Simulation summary

Within r2SCAN+rVV10, (Ca, Ta) co-doped monoclinic Hf0.5Zr0.5O2 (P21/c) with 3.12% Ca and 6.25% Ta on the cation sites (cell and ions relaxed to zero stress, single Zr15Hf14Ta2CaO64 SQS cell) is found to have a mean Born effective charge on Ta atoms of 6.23 e, a mean Born effective charge on Hf atoms of 5.20 e, a mean Born effective charge on Zr atoms of 5.27 e, a mean Born effective charge on Ca atoms of 2.54 e and a mean Born effective charge on O atoms of -2.61 e.